{"formula": "solid Mn(C5H4tBu)2", "case": "molecular crystal in the P21/c structure, primitive cell of 2 formula units", "xc": "rev-vdW-DF2", "remark": "this method missed its lab check on differences between like compounds; probably too high, as the crystal has no thermal expansion or disorder", "sublimation entropy at 298 K and 1 bar [J/(mol K)]": 233}